Simulation summary

Crystal, Space group, Method, Result, measured
InAl₅P₂Bi₃As, "P1, no. 1", DFT-PBEsol, density 5.205 g/cm³; mean distance to the nearest neighbour 2.509 Å; lattice constant a 8.463 Å; lattice constant b 9.474 Å; lattice constant c 9.494 Å; mean distance from Bi to its 4 nearest neighbours 2.724 Å, -
Pd₄Te, "P4̄2₁c, no. 114", DFT-r2SCAN, density 10.71 g/cm³; mean distance to the nearest neighbour 2.596 Å; lattice constant a 5.453 Å; lattice constant c 5.773 Å; mean distance from Te to its 8 nearest neighbours 2.600 Å, Pd4Te (primitive cubic): density 11.4 g/cm³ (pycnometry)
Ta₃CuAu₂Zn₆, "Cmmm, no. 65", DFT-r2SCAN, density 12.67 g/cm³; mean distance to the nearest neighbour 2.697 Å; lattice constant a 4.002 Å; lattice constant b 12.08 Å; lattice constant c 7.551 Å; mean distance from Cu to its 12 nearest neighbours 2.716 Å, -
Mg6YSc3Co4, Cm, DFT-r2SCAN, density 3.650 g/cm³; mean distance to the nearest neighbour 2.646 Å; lattice constant a 7.195 Å; lattice constant b 7.240 Å; lattice constant c 10.73 Å; β of the conventional cell 99.69 °, -
K3ScH2F4, C2/m, DFT-HSE06, density 2.206 g/cm³; mean distance to the nearest neighbour 2.210 Å; lattice constant a 10.85 Å; lattice constant b 6.272 Å; lattice constant c 6.329 Å; β of the conventional cell 122.9 °, -
Rb3KZn2Sn2, Pm, DFT-HSE06, density 3.494 g/cm³; mean distance to the nearest neighbour 3.214 Å; lattice constant a 6.947 Å; lattice constant b 6.636 Å; lattice constant c 7.163 Å; β of the conventional cell 107.2 °, -
FeMoCo₁₆, "C2/m, no. 12", DFT-PBEsol, density 9.505 g/cm³; mean distance to the nearest neighbour 2.423 Å; lattice constant a 8.191 Å; lattice constant b 7.412 Å; lattice constant c 6.959 Å; β of the conventional cell 115.1 °, -
Ge₅As, "C2/m, no. 12", DFT-PBEsol, density 6.337 g/cm³; mean distance to the nearest neighbour 2.647 Å; lattice constant a 11.38 Å; lattice constant b 3.773 Å; lattice constant c 6.522 Å; β of the conventional cell 124.9 °, -